According to r2SCAN, SbTeSe4 (space group P2/m) has a resistivity × mean free path (ρλ) of 31.8 10⁻¹⁶ Ω m², a ρλ along the best axis of 27.3 10⁻¹⁶ Ω m², a resistivity scaling figure of merit ρ_0 × λ (worst axis) of 35.7 10⁻¹⁶ Ω m² and a majority-minus-minority spin polarisation of the current of 0.00 %.
At the r2SCAN+rVV10 level, Sc5SbSe4 (space group Immm) shows a resistivity × mean free path (ρλ) of 13.7 10⁻¹⁶ Ω m², a ρλ along the best axis of 11.1 10⁻¹⁶ Ω m², a resistivity scaling figure of merit ρ_0 × λ (worst axis) of 17.5 10⁻¹⁶ Ω m² and a majority-minus-minority spin polarisation of the current of 0.00 %.
At the r2SCAN level, LaRh3Zn2 (space group P6/mmm) shows a resistivity × mean free path (ρλ) of 14.6 10⁻¹⁶ Ω m², a ρλ along the best axis of 9.5 10⁻¹⁶ Ω m², a resistivity scaling figure of merit ρ_0 × λ (worst axis) of 20.1 10⁻¹⁶ Ω m² and a majority-minus-minority spin polarisation of the current of 0.00 %.
At the r2SCAN level, ZrNi3Ga2 (space group P63/mmc) shows a resistivity × mean free path (ρλ) of 15.3 10⁻¹⁶ Ω m², a ρλ along the best axis of 12.1 10⁻¹⁶ Ω m², a resistivity scaling figure of merit ρ_0 × λ (worst axis) of 31.7 10⁻¹⁶ Ω m² and a majority-minus-minority spin polarisation of the current of 0.00 %.
At the r2SCAN level, FeCo6 (space group C2/m) shows a resistivity × mean free path (ρλ) of 6.3 10⁻¹⁶ Ω m², a ρλ along the best axis of 6.0 10⁻¹⁶ Ω m², a resistivity scaling figure of merit ρ_0 × λ (worst axis) of 6.5 10⁻¹⁶ Ω m² and a majority-minus-minority spin polarisation of the current of 59 %.
According to r2SCAN, Ca2LaCu6 (space group P6/mmm) has a resistivity × mean free path (ρλ) of 13.4 10⁻¹⁶ Ω m², a ρλ along the best axis of 12.4 10⁻¹⁶ Ω m², a resistivity scaling figure of merit ρ_0 × λ (worst axis) of 16.1 10⁻¹⁶ Ω m² and a majority-minus-minority spin polarisation of the current of 0.00 %.
According to r2SCAN, Ca5Hg3 (space group I4/mcm) has a resistivity × mean free path (ρλ) of 23.6 10⁻¹⁶ Ω m², a ρλ along the best axis of 20.6 10⁻¹⁶ Ω m², a resistivity scaling figure of merit ρ_0 × λ (worst axis) of 25.5 10⁻¹⁶ Ω m² and a majority-minus-minority spin polarisation of the current of 0.00 %.
According to r2SCAN, Ca2YIr4Ge4 (space group I-42m) has a resistivity × mean free path (ρλ) of 32.9 10⁻¹⁶ Ω m², a ρλ along the best axis of 29.9 10⁻¹⁶ Ω m², a resistivity scaling figure of merit ρ_0 × λ (worst axis) of 40.8 10⁻¹⁶ Ω m² and a majority-minus-minority spin polarisation of the current of 0.00 %.
At the r2SCAN level, Nb6Mo5Pt (space group Immm) shows a resistivity × mean free path (ρλ) of 13.8 10⁻¹⁶ Ω m², a ρλ along the best axis of 11.9 10⁻¹⁶ Ω m², a resistivity scaling figure of merit ρ_0 × λ (worst axis) of 15.4 10⁻¹⁶ Ω m² and a majority-minus-minority spin polarisation of the current of 0.00 %.
According to r2SCAN, MnNi6Ge (space group P4/mmm) has a resistivity × mean free path (ρλ) of 11.0 10⁻¹⁶ Ω m², a ρλ along the best axis of 11.0 10⁻¹⁶ Ω m², a resistivity scaling figure of merit ρ_0 × λ (worst axis) of 11.0 10⁻¹⁶ Ω m² and a majority-minus-minority spin polarisation of the current of 49 %.
At the r2SCAN+rVV10 level, Ca4MgSn3 (space group I4/mcm) shows a resistivity × mean free path (ρλ) of 71.7 10⁻¹⁶ Ω m², a ρλ along the best axis of 51.8 10⁻¹⁶ Ω m², a resistivity scaling figure of merit ρ_0 × λ (worst axis) of 313.4 10⁻¹⁶ Ω m² and a majority-minus-minority spin polarisation of the current of 0.00 %.
According to r2SCAN, BaCu2Al3 (space group Cmcm) has a resistivity × mean free path (ρλ) of 32.4 10⁻¹⁶ Ω m², a ρλ along the best axis of 23.6 10⁻¹⁶ Ω m², a resistivity scaling figure of merit ρ_0 × λ (worst axis) of 70.9 10⁻¹⁶ Ω m² and a majority-minus-minority spin polarisation of the current of 0.00 %.